{"compound": "LiNiN", "space_group": "P6̄m2", "system": "element: Ni", "method": "r²SCAN, with a core hole", "site-to-site spread in Ni 2p3/2 binding energy (max − min) [eV]": 0.00}